Computed values

[PBEsol] HfNbN2 in P4/mmm: formation energy = -1.58 eV/atom
[PBE] FeCoPtNi in P2/m: formation energy = -0.09 eV/atom
[PET-OMat-S (machine-learned potential)] Co2Ni2Cu in R3m: formation energy = 0.04 eV/atom
[MACE-MPA-0 (machine-learned potential)] Ir5Rh in Pmm2: formation energy = 0.06 eV/atom
[PBE] LiRhAl2 in Fm-3m: formation energy = -0.70 eV/atom
[r2SCAN] CaPbTi2O6 in P4/mmm (remark: doubtful: it includes the strain energy of another functional's geometry): formation energy = -2.93 eV/atom
[LDA] Sr6PbSnO2 in P4/mmm: formation energy = -1.72 eV/atom
[PBE] MgZnAl4Se8 in F-43m: formation energy = -0.88 eV/atom
[MACE-MPA-0 (machine-learned potential)] InGaS3 in R32: formation energy = -0.48 eV/atom
[PBEsol] TaTiAl6 in C2/m: formation energy = -0.37 eV/atom
[LDA] Ta2Nb2MoC5 in R-3m: formation energy = -0.56 eV/atom
[MACE-MPA-0 (machine-learned potential)] Pb2OS in R-3m: formation energy = -0.74 eV/atom
[r2SCAN+rVV10] SnSi3O8 in Immm (remark: doubtful: it includes the strain energy of another functional's geometry): formation energy = -2.63 eV/atom
[r2SCAN+SOC] SiGe in Pmma (remark: doubtful: it includes the strain energy of another functional's geometry): formation energy = 0.02 eV/atom
[revPBE] Si5Ge7P16 in P1 (remark: doubtful: it includes the strain energy of another functional's geometry): formation energy = 0.11 eV/atom
[PBE] ZnHgSeTe in P3m1: formation energy = -0.32 eV/atom